With HSE06, we obtain for the (11-20) surface of HgInPSe (R3m) (ending in HgInPSe over HgInPSe, from the bulk band edges) an ionisation energy of 5.6 eV. With HSE06, we obtain for a vacancy on the Te sublattice (VTe) in monoclinic RbBi5Te8 (C2/m) (Wyckoff 4i, at 0.07 0 0.67 in direct coordinates) (remark: further charges may be stable) an E(2+/0) - E_VBM of 0.76 eV and an E_CBM - E(2+/0) of 0.42 eV. With r2SCAN with HSE06 band edges, we obtain for Ge on Sb's site in Zr2Pt2GaSb (I-42d) an E(0/-) - E_VBM of 0.04 eV and an E_CBM - E(0/-) of 1.36 eV. Calculations on a (01-12)-oriented surface of rhombohedral GaAl(BO3)2 (R-3) (outermost layer half a plane of O, subsurface half a plane of B2O2, half a plane of O and GaAl) with r2SCAN yield a surface energy per unit area of 1.3 J m-2. With r2SCAN+rVV10 with HSE06 band edges, we obtain for a S-on-Sb antisite defect (SSb) in orthorhombic La3SbS6 (Cmc2_1) (growth conditions giving the lowest defect formation energy) (remark: further charges may be stable) a formation energy with the Fermi level at midgap of 1.51 eV. With HSE06, we obtain for a Si-on-Li antisite defect (SiLi) in tetragonal NaLi3SiO4 (I4_1/a) (16f site, fractional coordinates 0.03, 0.09, 0.56) an E(3+/+) - E_VBM of 4.01 eV and an E_CBM - E(3+/+) of 2.47 eV. With HSE06, we obtain for a Ga-on-Ag antisite defect (GaAg) in monoclinic Ag2Ga2Te3Se (C2) (remark: further charges may be stable) an E(2+/0) - E_VBM of 0.77 eV and an E_CBM - E(2+/0) of 0.49 eV. Calculations on a germanium–oxygen divacancy (VGe–VO) in hexagonal GeO2 with PBE0 (remark: v_Ge–v_O can rearrange into a lower defect; v_Ge can rearrange into a lower defect) yield a pair binding energy for V_Ge²⁻ + V_O⁰ -> (V_Ge-V_O)²⁻ (positive if bound) of 3.12 eV. Calculations on monoclinic CuCo(PO4)2 (P2_1/m) with r2SCAN yield a net spin moment of 0.0 μ_B/atom. With r2SCAN with HSE06 band edges, we obtain for Cl on O's site in GaAlO3 (R32) (site 9d at 0.32 0 0, in the growth that favours it most) (remark: further charges may be stable) an E_form at the VBM (q = +1) of -0.21 eV. Calculations on a N dopant on a Se site (NSe) in monoclinic Mg6SeS5 (C2/m) with r2SCAN with HSE06 band edges (remark: further charges may be stable) yield a number of unpaired spins in charge state 0 of 1 and a number of unpaired spins in charge state -1 of 0.00. Calculations on a (110)-oriented surface of orthorhombic Bi3GeS6 (Cmc2_1) (outermost layer S, subsurface Bi) with r2SCAN+rVV10 yield a surface energy per unit area of 0.2 J m-2. With r2SCAN+rVV10, we obtain for YSeBr (Pmmn) a formation energy per atom of -2.2 eV/atom. With r2SCAN+rVV10 with HSE06 band edges, we obtain for a F dopant on a Se site (FSe) in rhombohedral TlDySe2 (R-3m) (growth conditions giving the lowest defect formation energy) a formation energy with the Fermi level at midgap of 1.54 eV. With r2SCAN+rVV10, we obtain for a random alloy of In3TeSe3 (R-3m) a mixing energy of 10.0 meV atom⁻¹, an alloy interaction parameter of 0.093 eV per shared site, a crystal density of 6.27 g/cm³ and an excess volume relative to Vegard's law of 1.0 %. Calculations on H in an interstitial position (H_i) in rhombohedral CuSbS3 (R-3) (growth conditions giving the lowest defect formation energy) with r2SCAN+rVV10 with HSE06 band edges (remark: further charges may be stable) yield a formation energy with the Fermi level at midgap of 0.53 eV. With r2SCAN, we obtain for a (101)-oriented surface of orthorhombic CaSnO3 (Imma) (outermost layer O, subsurface Sn2O2, from the bulk band edges) an electron affinity χ of 3.2 eV. With r2SCAN+rVV10, we obtain for the (10-10) surface of BaIn2P2 (P63/mmc) (ending in In (out of InP) over P (out of InP) and Ba) a work function φ of 3.0 eV. With r2SCAN+rVV10, we obtain for rhombohedral Y2GeI2 (R-3m) a calculated smallest direct gap including spin–orbit coupling (SOC) of 0.77 eV. Calculations on the (10-11) surface of AlB2 (P6/mmm) (ending in B over Al) with r2SCAN yield a surface energy per unit area of 1.5 J m-2. With r2SCAN with HSE06 band edges, we obtain for orthorhombic Zn3WN4 (Pmn2_1) a p-type doping limit above the VBM of 0.92 eV and a depth of the n-type pinning level below E_C of 0.47 eV. With HSE06, we obtain for In vacancy in bixbyite In2O3 (Ia-3) an E(0/3-) - E_VBM of 2.08 eV and an E_CBM - E(0/3-) of 0.52 eV. With r2SCAN+U, we obtain for a (10-1)-oriented surface of groatite (NaCaMn2(HPO4)2(PO4)) (outermost layer O (out of MnPO2), subsurface O, MnPO (out of MnPO2) and O, from the bulk band edges) an electron affinity χ of 2.0 eV. With r2SCAN, we obtain for a (0001)-oriented surface of rhombohedral Ba6SnNb4O18 (R-3m) (outermost layer Ba, subsurface 3 O) a calculated E_gap at the surface of 3.77 eV.